Simulation summary

HSE06 hybrid DFT run on Rh-Pb compound Rh₅Pb (space group R32) finished: theoretical band gap = 0.00 eV
r2SCAN meta-GGA run on YRh2NiB (space group P4/mmm), +1% uniaxial strain along [100] finished: theoretical band gap = 0.00 eV
DD-PBE0 run on SrZnGa₂O₅ (strontium zinc gallium oxide) (space group C2) finished: theoretical band gap = 4.27 eV
HSE06 hybrid DFT run on Al₂GaPAs₂ (space group I4̄m2), -1% uniaxial strain along [001] finished: theoretical band gap = 2.09 eV
HISS run on Mg-Zr-Ti-Pd compound Mg₃Zr₂TiPd₆ (space group Immm) finished: theoretical band gap = 0.00 eV
r2SCAN meta-GGA run on Mg-Co-Ga compound Mg₂Co₃Ga (space group R3̄m) finished: theoretical band gap = 0.00 eV
HSE06 hybrid DFT run on In-Ga-Bi compound In₃Ga₂Bi₅ (space group R3m) finished: theoretical band gap = 0.00 eV
DFT (PBEsol) run on Lu₂S₂Te (space group Immm) finished: theoretical band gap = 1.42 eV
OFR2 run on BaN₂ (barium nitride) (space group C2/c) finished: theoretical band gap = 0.00 eV
HSE06 hybrid DFT run on cubic perovskite MoBaO₃ (space group Pm3̄m), +1% uniaxial strain along [001], other dimensions held finished: theoretical band gap = 0.00 eV
sX-LDA run on chalcostibite CuSbS₂, at 6 GPa finished: theoretical band gap = 1.48 eV [expt.: CuSbS2 (Pnma): optical gap = 1.5 eV (surface oxidised to antimony oxide, optical measurements)]
DD-r2SCANH run on In3AlO6 (space group P-6m2), +0.8% uniaxial strain along [11-20] finished: theoretical band gap = 3.59 eV
HSE06 hybrid DFT run on Al3PSb2 (space group Pmm2), on the lattice of Ga3PSb2 finished: theoretical band gap = 1.02 eV
LAK run on ST12 Ge finished: theoretical band gap = 0.70 eV
r2SCAN+SOC run on Ti6AgSn2 (space group P-62m) finished: theoretical band gap = 0.00 eV
HSE12s run on Ag-La-Pt-Au compound AgLaPtAu (space group R3m) finished: theoretical band gap = 0.00 eV
r2SCAN+SOC run on cubic TiF₃ finished: theoretical band gap = 0.00 eV
HSE12 run on cubic Laves phase Co₂Ti, +1% biaxial strain in the (110) plane finished: theoretical band gap = 0.00 eV
optPBE-vdW run on Ag-Au-Cu compound AgAu₂Cu₉ (space group P3̄m1) finished: theoretical band gap = 0.00 eV
evGW0@PBEsol run on K₃SbTe₃ (space group R3m) finished: theoretical band gap = 1.97 eV
DFT (PBEsol) run on Y₄Al₃GaO₁₂ (yttrium aluminum gallium oxide) (space group P1̄) finished: theoretical band gap = 5.52 eV
HSE06 hybrid DFT run on YNaSSe (space group R3m) finished: theoretical band gap = 2.84 eV
rev-vdW-DF2 run on SnPt₂Se₆ (tin platinum selenide) (space group R3̄) finished: theoretical band gap = 0.00 eV
optB88-vdW run on Ir-Pt-Cu compound IrPt₂Cu (space group Pmmm) finished: theoretical band gap = 0.00 eV